Computed values

| crystal | space group | case | method | remark | highest-frequency Γ mode without LO–TO splitting [1/cm] |
|---|---|---|---|---|---|
| strontium orthostannate | No. 64 | -3% biaxial strain in the (100) plane | MACE-MPA-0+D3(BJ) (machine-learned potential) | without LO-TO splitting | 768 |